DFT results

pyrochlore lanthanum stannate, ion: O, by: vacancy, directions: 1 by r2SCAN (on a learned potential's structures, which DFT didn't relax again where its forces were small, with any size correction from that potential's own relaxations) -> Em(V_O) along the lowest-barrier path 0.733 eV
C49-titanium disilicide, Sn in dilute solid solution by DFT-r2SCAN -> solution energy of Sn 1.34 eV, enthalpy of dissolution per Sn atom at saturation 1.34 eV, volume change per Sn solute atom 10.5 Å^3